Simulation summary

OPdSc2Y (space group P4/mmm, No. 123) by r²SCAN → real relative permittivity (n² − k²) at 633 nm 2.2, absorptive part ε_2 of the complex permittivity for 633 nm light 13
Al2Au7Mg (space group I4/mmm, No. 139) by r²SCAN → real relative permittivity (n² − k²) at 633 nm -22, absorptive part ε_2 of the complex permittivity for 633 nm light 12
CuMg2Rh5Si2 (space group P4/mbm, No. 127) by r²SCAN → real relative permittivity (n² − k²) at 633 nm -2.5, absorptive part ε_2 of the complex permittivity for 633 nm light 15
ytterbium(III) selenide (space group Fddd, No. 70) by r²SCAN+rVV10 → real relative permittivity (n² − k²) at 633 nm 3.1, absorptive part ε_2 of the complex permittivity for 633 nm light 1.6
AgAu6Sb (space group Fmmm, No. 69) by r²SCAN → real relative permittivity (n² − k²) at 633 nm -15, absorptive part ε_2 of the complex permittivity for 633 nm light 18
CN3Sc8 (space group R-3m, No. 166) by r²SCAN → real relative permittivity (n² − k²) at 633 nm 1.6, absorptive part ε_2 of the complex permittivity for 633 nm light 7.8
AlIn3Sr2 (space group P3m1, No. 156) by r²SCAN → real relative permittivity (n² − k²) at 633 nm -11, absorptive part ε_2 of the complex permittivity for 633 nm light 42
Cu4Hf3Ni2 (space group P-62m, No. 189) by r²SCAN → real relative permittivity (n² − k²) at 633 nm -0.30, absorptive part ε_2 of the complex permittivity for 633 nm light 16
AuLa2Rh3Sn4 (space group P-4m2, No. 115) by r²SCAN → real relative permittivity (n² − k²) at 633 nm -1.2, absorptive part ε_2 of the complex permittivity for 633 nm light 12
Ge2LaMg (space group I4_1/amd, No. 141) by r²SCAN → real relative permittivity (n² − k²) at 633 nm 3.2, absorptive part ε_2 of the complex permittivity for 633 nm light 22
CuPd6Zn2 (space group Fmmm, No. 69) by r²SCAN → real relative permittivity (n² − k²) at 633 nm -8.4, absorptive part ε_2 of the complex permittivity for 633 nm light 16
MgPd6Ti (space group P4/mmm, No. 123) by r²SCAN → real relative permittivity (n² − k²) at 633 nm -4.4, absorptive part ε_2 of the complex permittivity for 633 nm light 43
Sc8GeAs3Te4 (space group R-3m) by r²SCAN → real relative permittivity (n² − k²) at 633 nm 6.7, absorptive part ε_2 of the complex permittivity for 633 nm light 11
Ag4Al4Sr3 (space group I-43m, No. 217) by r²SCAN → real relative permittivity (n² − k²) at 633 nm -4.0, absorptive part ε_2 of the complex permittivity for 633 nm light 22
GaNbNi4 (space group C2/m, No. 12) by r²SCAN → real relative permittivity (n² − k²) at 633 nm 10, absorptive part ε_2 of the complex permittivity for 633 nm light 26
Ca2Ge4La (space group Immm, No. 71) by r²SCAN → real relative permittivity (n² − k²) at 633 nm 4.8, absorptive part ε_2 of the complex permittivity for 633 nm light 8.3